DFT results

Compound  Symmetry  System  Method  Remark  Result
quartz-type GeO2  -  point defect Mo_i  r²SCAN with HSE06 band edges  a lower state may be missing; less sure for a partly filled d or f shell; an unsure finite-size correction; a charge may not be stable; the host's gap may be too narrow  (+3/+2) level relative to the valence band maximum 2.95 eV; (+3/+2) level's depth below the conduction band minimum 2.53 eV; (+2/+1) level's depth below the conduction band minimum 2.37 eV
monoclinic ZrO2  P21/c  Nb on Zr's site next to a vacancy of O, charge -2, spin 1/2, on the O site with 4 Zr at a mean 2.21 Å, about C1 symmetry, nucleus: Nb with 6 O at 2.07 to 2.36 Å, part of the defect and with the most spin  HSE  not checked against measurements  nuclear quadrupole coupling constant for niobium-93 -19.6 MHz; EFG asymmetry parameter η 0.87